DFT (PBEsol) run on CoPdO2 delafossite, Nb atom occupying a Co lattice site (NbCo), on 1 of 7 sublattice sites (remark: doubtful: the average over energy may be far from the value at the Fermi level itself, and can even change the other way) finished: DOS near EF (about ±0.4 eV) = 0.420 states/eV per atom
r2SCAN+D4 run on rhombohedral BiKSeTe (R3m, #160), (11-20) surface plane, thickness t = 8.7 Å finished: surface energy per unit area = 0.4 J/m2
GFN1-xTB (tight binding) run on rhombohedral SiGe (R3m, #160) finished: calculated maximum gap around the Fermi energy = 0.286 eV, calculated electronic gap between occupied and empty levels = 0.286 eV; vs measured: Si0.5Ge0.5 (alloy, amorphous): optical gap 1.45 eV (film, hydrogenated a-Si,Ge:H, about 50 at.% Ge, glow discharge, Tauc plot)
HSE06 hybrid DFT run on Tl2PdClBr3 (Amm2), (010) surface, 15.2 Å film finished: E_vac − E_VBM = 5.8 eV
AM05 run on MgHfO3 (R-3), neutral Xe interstitial, 70-atom cell finished: calculated maximum gap around the Fermi energy = 3.740 eV, calculated electronic gap between occupied and empty levels = 3.740 eV
DFT (PBEsol) run on tetragonal SnCdPb2Te4 (P4mm, #99), (110) surface plane, thickness t = 12.6 Å finished: DOS near EF (about ±0.2 eV) = 0.070 states/eV per atom
DFT (PBEsol) run on hexagonal BaTiO3 (P63/mmc), V substituting for Ti (site 1 of 2), 1 in 6 finished: total magnetization of the cell = 1 Bohr magnetons, highest spin magnetic moment among all atomic sites = 0.704 Bohr magnetons
DFT (PBEsol) run on cubic ZnSc2Mg (Fm-3m, #225), (110) surface plane, thickness t = 7.3 Å finished: surface energy per unit area = 1.2 J/m2
r2SCAN meta-GGA run on monoclinic Ti2HfO6 (Cm, #8) finished: lattice parameter a = 14.49 Å, unit cell dimension b = 3.064 Å, c-axis lattice parameter = 4.758 Å
r2SCAN meta-GGA run on trigonal Cd3Mg3STe5 (P3m1, #156), neutral Cd self-interstitial (Cd_i), 48 atoms per supercell finished: largest displacement of a host atom = 0.861 Å
SOGGA run on hexagonal AgBa2LiP2 (P-6m2, #187), Pd atom occupying a Li lattice site (PdLi), on 1 of 4 sublattice sites finished: substitution energy E_sub = 0.2 eV
DFT (PBEsol) run on cubic perovskite FeBaO3, Zr atom occupying a Ba lattice site (ZrBa), on 1 of 8 sublattice sites finished: DOS near EF (about ±0.4 eV) = 0.299 states/eV per atom, total magnetization of the cell = 27.35 Bohr magnetons, highest spin magnetic moment among all atomic sites = 2.789 Bohr magnetons
r2SCAN+rVV10 run on MoP2 (Cmc21), In substituting for Mo, 1 in 12 finished: substitution energy E_sub = 4.4 eV
DFT-LDA run on hexagonal Sc2SeS (P63/mmc, #194) (remark: doubtful: it includes the strain energy of another functional's geometry) finished: formation energy from the elements = -2.0 eV per atom
BEEF-vdW run on orthorhombic Al3GaAs3Sb (Amm2, #38), Sn atom occupying an Al lattice site (SnAl) (next to 2 As and 2 Sb), on 1 of 12 sublattice sites (remark: doubtful: it includes the strain energy of another functional's geometry) finished: substitution energy E_sub = 1.4 eV
DFT (PBEsol) run on triclinic GaIr2Ni4Fe5 (P1, #1) finished: DOS near EF (about ±0.4 eV) = 0.995 states/eV per atom, spin polarisation near the Fermi level = -9.30 %, highest spin magnetic moment among all atomic sites = 2.591 Bohr magnetons, Fe5Ni6Ga–Fe5Ir6Ga mixing energy (C2/m endmembers as reference) = 0.991 meV/atom